DFT results

Crystal	Symmetry	Functional	Bulk elastic modulus [GPa]
K2PdHg2Cl8	C2/m	rVV10	20